Simulation summary

At the ωB97M-V/SMD//B3LYP-D4 level, the aqueous cleavage of the Si-N bond of Si(NH2)2(OH)-NHSiH3 (a cluster model of silicon nitride) by acid hydrolysis with H3O⁺ (2 further explicit waters, etchant at 1 mol/L, associative path) (remark: this method missed its lab check; probably overstates the barrier, as another protonated group would leave first; ωB97M-V's Si-N barriers are far below those from measured etch rates) shows a gas-phase electronic part of the Gibbs energy barrier at 25 °C of 79.6 kJ/mol, a continuum solvation part of the Gibbs energy barrier at 25 °C of -12.3 kJ/mol, a zero-point part of the Gibbs energy barrier at 25 °C of -13.6 kJ/mol, a thermal enthalpy part of the Gibbs energy barrier at 25 °C of -5.4 kJ/mol and an entropic (-TΔS) part of the Gibbs energy barrier at 25 °C of 12.2 kJ/mol.
At the PBEsol ΔSCF on r²SCAN+rVV10 geometries level, an N atom (in C8H25HfN4; bonded to 2 C and Hf; one of 3 alike) of reacted Hf(NMe2)4 (split into C6H18HfN3 (on O) and C2H7N (with H from the slab, with no bond to the surface)) on GaN(10-10), with one OH on each top Ga and one H on each top N (coverage 1.01 per nm²) (remark: not checked against measurements; other products may be lower) shows a core-level N 1s binding-energy shift (relative to N bonded to 2 C and Hf in gaseous Hf(NMe2)4) of -1.42 eV.
At the r2SCAN level, Ge_{Al}–F_{O} in corundum (Al2O3) (lowest-energy configuration for each charge state) (remark: the pair may not be bound; not checked against measurements) shows a lowest principal value of the elastic dipole (positive if it expands the crystal) (charge +2, Fermi level at the valence band top) of -0.6 eV, a middle principal value of the elastic dipole (positive if it expands the crystal) (charge +2, Fermi level at the valence band top) of 4.3 eV and a highest principal value of the elastic dipole (positive if it expands the crystal) (charge +2, Fermi level at the valence band top) of 17.9 eV.
According to r2SCAN, O_{i}–Hf_{Si} in alpha-quartz SiO2 in P3221, trigonal (lowest-energy configuration for each charge state) (remark: depends on the cell's size; not checked against measurements) has a lowest principal value of the elastic dipole (positive if it expands the crystal) (charge -2, Fermi level at the valence band top) of 1.2 eV, a middle principal value of the elastic dipole (positive if it expands the crystal) (charge -2, Fermi level at the valence band top) of 13.2 eV and a highest principal value of the elastic dipole (positive if it expands the crystal) (charge -2, Fermi level at the valence band top) of 16.1 eV.
At the r2SCAN level, InGaZnO4 (R3m) doped with tungsten to 4.9×10²⁰ atoms/cm³ (4% of the indium sites) (Ga and Zn in different layers, q = 0 dopant with periodic images, r2SCAN lattice of the undoped host, site point group 3m, no SOC) (remark: the same calculation in HSE06 missed its lab check; dopant states pin the Fermi level, so the carrier count is an estimate) shows a calculated change in the band gap on doping (between the host-like band edges) of -0.002 eV.
At the optB88-vdW//rev-vdW-DF2 level, RuCl4 on CO-precovered Ru(0001) (7.9 CO/nm²) (A = 1.02 nm²) (remark: the same calculation in rev-vdW-DF2 missed its lab check on clean surfaces) shows an adsorption energy (negative if bound) of -3.85 eV.
At the PBEsol ΔSCF on r²SCAN+rVV10 geometries level, a surface Hf atom (bonded to 5 F and 3 O, and to N of the adsorbate; 1.6 Å below the adsorbate-free surface's top heavy atom) beside intact adsorbed N2H4 on fluorinated (-111) surface of monoclinic HfO2 with 18.3 F atoms per nm² (adsorbed at a surface density of 0.76 × 10¹⁴ per cm²) (remark: its lab check passed, but had no case like this; the surface is metastable, as it has a lower form; a bond of the surface opens; less sure for a transition metal in a compound) shows a core-level Hf 4f7/2 binding-energy shift (relative to the substrate's own line) of 0.97 eV.
According to r²SCAN on r²SCAN+rVV10 geometries, a substrate-free Hf0.5Zr0.5O2 film with a thickness of 8 cation layers, cut parallel to the (101) plane of the polar Pca21 crystal (c-axis polarization, alternating hafnium and zirconium planes, NH3 uptake of 1 per 37 Å² per side) (remark: not checked against measurements; includes the effect of the field from its faces' net charge; it may have no barrier to the lower form; only metastable) has an excess energy per surface area (mean of both faces, relative to the crystal and free NH3 at 0 K) of 1.247 J/m² and an energy relative to the bulk monoclinic (P21/c) phase and free NH3 at 0 K of 412.6 meV per cation.
According to ωB97M-V/C-PCM//B3LYP-D4, the aqueous cleavage of the Sn-O bond of SnF3-OSn(OH)3 (a cluster model of SnO2) by acid hydrolysis with H3O⁺ (3 further explicit waters, etchant at 1 mol/L, hydrolysis) (remark: this method missed its lab check; includes the metal's uptake of water; the metal may hold too few waters; forms with a further bridge, which can be much lower, were left out) has a Gibbs energy of the reactant complex relative to the separated reactants (25 °C) of -159.9 kJ/mol, a Gibbs energy of the transition state relative to the separated reactants (Sn-O breaks and H transfer, 25 °C) of -86.9 kJ/mol and a Gibbs energy of the product complex relative to the separated reactants (25 °C) of -115.7 kJ/mol.
According to r²SCAN ΔSCF, Sr_{Zr}–Cl_{O} in monoclinic ZrO2 in P21/c, monoclinic (charge -1, on the O site with 3 Zr at 2.05 to 2.16 Å, atom: Cl with 4 Zr at 2.45 to 3.27 Å, 9 O at 2.60 to 3.02 Å and 1 Sr at 2.75 Å, part of the defect) (remark: such values missed their lab check, which had only other elements) has a core-level Cl 2p binding-energy shift (relative to Cl on O's site at charge +1) of -0.56 eV, an initial-state part of the Cl 2p shift (relative to Cl on O's site at charge +1) of -0.61 eV and a final-state (screening) part of the Cl 2p shift (relative to Cl on O's site at charge +1) of 0.05 eV.
According to r2SCAN, the recoil ejection of ZnF from the surface of non-crystalline InGaZnO4 with OH, rearranged, then with added HF at an areal density of 3.4 nm⁻² (outward-normal kick to the whole ZnF group incl. shared ligands, 3 Zn-O and 1 F-Zn bonds to the surface, Zn 1.29 Å below the highest atom, 1.16 nm² cell, 0 K) (remark: not checked against measurements; a learned potential made the glass) has a frozen-atom removal energy (to take neutral ZnF far away with every atom frozen) of 7.80 eV.
At the r²SCAN ΔSCF on r²SCAN+rVV10 geometries level, a C atom (in CH3; bonded to 3 H, and to 3 Co of the surface) of the adsorbed product of the step AlMe3 → AlMe2* + Me* on bare Co(0001) (coverage 1.19 per nm²) (remark: not checked against measurements; the product may have lower forms) shows a core-level C 1s binding-energy shift (relative to C bonded to 3 H and Al in gaseous AlMe3, after adding the adsorbate-free surface's work function) of -0.72 eV, an initial-state part of the C 1s shift (relative to C bonded to 3 H and Al in gaseous AlMe3, after adding the adsorbate-free surface's work function) of 2.50 eV and a final-state (screening) part of the C 1s shift (relative to C bonded to 3 H and Al in gaseous AlMe3, after adding the adsorbate-free surface's work function) of -3.22 eV.
According to r²SCAN with semicore states, an In atom (bonded to 4 O at 2.03 to 2.12 Å) in amorphous In-Ga-Zn oxide (In:Ga:Zn = 10:1:1) (defect-free, quenched sample 6) (remark: such values missed their lab check, which had only other elements; a learned potential made the glass) has a quadrupole coupling C_Q of ¹¹⁵In of -251 MHz.
According to r²SCAN+rVV10, an N atom (bonded to 3 C, and to Ge of the surface) of intact adsorbed NMe3 on bare Ge(100), with buckled dimers (p(2×2)) (coverage 0.78 per nm²) has a bond length N-C of 1.48 Å, a bond length N-Ge (to the surface) of 2.13 Å and a height above the adsorbate-free surface's top heavy atom of 1.4 Å.
According to HSE06, F_{i}–Zn_{In} in bixbyite In2O3 (charge -1, spin 1/2, on the In site with 6 O at a mean 2.18 Å, about C1 symmetry, nucleus: In with 6 O at 2.11 to 2.24 Å, 3.53 Å from the atom with the most spin) has a quadrupole coupling eQVzz/h of ¹¹⁵In of 127 MHz, a field-gradient asymmetry η of 0.88, a net spin on the atom (in its Voronoi cell) of -0.001 electrons, a net s spin on the atom (in its PAW sphere) of -0.001 electrons and a net p spin on the atom (in its PAW sphere) of -0.001 electrons.
At the HSE06 on r²SCAN geometries level, Ce-doped Zn2SnO4 (P4122), 12.5% Ce_Zn, 3.1×10²¹ cm⁻³ (neutral dopant in a periodic supercell, site coordinated by 4 O, undoped r2SCAN lattice parameters, without SOC) (remark: not checked against measurements) shows a shift on doping of the lowest level into which the valence band edge splits (minority spin) of -0.300 eV, a spectral weight of the lowest level into which the valence band edge splits (minority spin) of 18 %, a shift on doping of the second-lowest level into which the valence band edge splits (minority spin) of -0.214 eV, a spectral weight of the second-lowest level into which the valence band edge splits (minority spin) of 8 %, a shift on doping of the third-lowest level into which the valence band edge splits (minority spin) of -0.053 eV and a spectral weight of the third-lowest level into which the valence band edge splits (minority spin) of 10 %.